intermetallic Mo3MnRu2 (#123) by HISS → magnetic moment per atom 0.69 μB/atom
DySI (#59) by HSE06+D3(BJ) (remark: not the ground state) → magnetic moment per atom 1.67 μB/atom
intermetallic Co2NiAl3 (#156), (11-20) surface, 5.4 Å thin film by r2SCAN meta-GGA → magnetic moment per atom 0.59 μB/atom
intermetallic Fe2Co3Pt5 (#123) by HSE06 hybrid DFT → magnetic moment per atom 1.49 μB/atom
intermetallic GdNiAl (#189) by HISS → magnetic moment per atom 2.46 μB/atom
Mn5Ge3 (manganese germanide) (#229) by r2SCAN meta-GGA → magnetic moment per atom 2.21 μB/atom [measured: Mn5Ge3 (hexagonal Mn5Si3 (D8_8) type, P63/mcm): saturation moment per atom = 1.56 μB (earlier measurement)]
intermetallic Fe4CoAl, (110) surface slab, thickness of about 8 Å, with substitution of the outermost Al by Sn by GGA-PBEsol → magnetic moment per atom 1.81 μB/atom
NiPt (P3m1), (11-20) surface, 5.3 Å film by DFT-LDA → magnetic moment per atom 0.54 μB/atom
FeCo6Ni5 (Immm), (001) surface, 15.5 Å film by GGA-PBEsol → magnetic moment per atom 1.33 μB/atom
CoPt3 (I4/mmm), (100) surface, 5.7 Å film by HSE06 hybrid DFT → magnetic moment per atom 0.79 μB/atom
intermetallic AgRh5Co6Al4 (#8) by HSE06 hybrid DFT → magnetic moment per atom 0.82 μB/atom
FeCr2Se4 (C2/m) by HSE12 → magnetic moment per atom 1.43 μB/atom